r2SCAN+U+rVV10 gives monoclinic YAgP2S6 in Cc, No. 9 an enthalpy of formation of -0.83 eV atom⁻¹.
r2SCAN predicts that tetragonal Ni9Be2Ge4 in I-42m, No. 121 has an enthalpy of formation of -0.30 eV atom⁻¹.
r2SCAN predicts that monoclinic MgMnW3N5 in Cm, No. 8 has an enthalpy of formation of -0.71 eV atom⁻¹.
r2SCAN gives La5Nb2O12 in C2/m an enthalpy of formation of -3.52 eV atom⁻¹.
r2SCAN predicts that tetragonal Ba2CaO2I2 in I4/mmm, No. 139 has an enthalpy of formation of -2.61 eV atom⁻¹.
r2SCAN predicts that hexagonal Mn2Ge in P6_3/mmc, No. 194 has an enthalpy of formation of -0.15 eV atom⁻¹.
r2SCAN predicts that monoclinic ZnBeAlPN4 in P2_1/c, No. 14 has an enthalpy of formation of -1.03 eV atom⁻¹.
r2SCAN predicts that HfW6O12 in R-3 has an enthalpy of formation of -2.14 eV atom⁻¹.
r2SCAN predicts that trigonal Sc2HfC2 in P-3m1, No. 164 has an enthalpy of formation of -0.80 eV atom⁻¹.
r2SCAN predicts that orthorhombic Hf2Mn4Si5 in Ibam, No. 72 has an enthalpy of formation of -0.56 eV atom⁻¹.
r2SCAN gives tetragonal Y3Si in P4_2/n, No. 86 an enthalpy of formation of -0.48 eV atom⁻¹.
r2SCAN+rVV10 predicts that orthorhombic BaSb2Te4 in Pnma, No. 62 has an enthalpy of formation of -0.67 eV atom⁻¹.
r2SCAN+D4 predicts that monoclinic W3MoZn4Al8 in P2_1/m, No. 11 has an enthalpy of formation of -0.17 eV atom⁻¹.
HSE06 predicts that Al2V4O9 in P-3c1 has an enthalpy of formation of -2.87 eV atom⁻¹.
r2SCAN predicts that GaAlSb2 in I-42d has an enthalpy of formation of -0.25 eV atom⁻¹.
r2SCAN+D4 gives trigonal Ti4Sb7Se17 in P3, No. 143 an enthalpy of formation of -0.64 eV atom⁻¹.
r2SCAN+rVV10 predicts that hexagonal CsTi3Sn2Sb3 in P6/mmm, No. 191 has an enthalpy of formation of -0.43 eV atom⁻¹.
r2SCAN predicts that triclinic K5NaLiAl3Ge2O12 in P1, No. 1 has an enthalpy of formation of -2.37 eV atom⁻¹.
r2SCAN+rVV10 predicts that rhombohedral ZnCr(BO3)2 in R-3, No. 148 has an enthalpy of formation of -2.28 eV atom⁻¹.
r2SCAN predicts that rhombohedral Li2CaHf2N4 in R-3m, No. 166 has an enthalpy of formation of -1.56 eV atom⁻¹.
r2SCAN gives Sr7GeN6 in Pbcn an enthalpy of formation of -0.76 eV atom⁻¹.
r2SCAN+rVV10 gives trigonal Co3FeNb2O9 in P-3, No. 147 an enthalpy of formation of -2.02 eV atom⁻¹.
r2SCAN predicts that Yb2ScTaO6 in R3 has an enthalpy of formation of -3.42 eV atom⁻¹.
r2SCAN+rVV10 gives monoclinic Bi2MgTe4 in C2/m, No. 12 an enthalpy of formation of -0.46 eV atom⁻¹.
r2SCAN+rVV10 gives tetragonal K2Na3In4I9 in I4/mmm, No. 139 an enthalpy of formation of -1.05 eV atom⁻¹.
r2SCAN gives orthorhombic Gd2Cr3O12 in Fddd, No. 70 an enthalpy of formation of -2.45 eV atom⁻¹.
r2SCAN+rVV10 gives CsGaC9Te2 in P2/m an enthalpy of formation of -0.20 eV atom⁻¹.
r2SCAN+U gives monoclinic Tl2WO6 in P2/c, No. 13 an enthalpy of formation of -1.43 eV atom⁻¹.
r2SCAN+D4 gives orthorhombic ordered GeTe0.5S0.5 in Pmc2_1, No. 26 an enthalpy of formation of -0.11 eV atom⁻¹.
r2SCAN predicts that tetragonal Ca4Bi2O in I-42d, No. 122 has an enthalpy of formation of -1.53 eV atom⁻¹.
HSE06 gives monoclinic Ti16Ge8O47Se in Pm, No. 6 an enthalpy of formation of -2.60 eV atom⁻¹.
r2SCAN+rVV10 gives half-Heusler HfPdSn an enthalpy of formation of -0.79 eV atom⁻¹.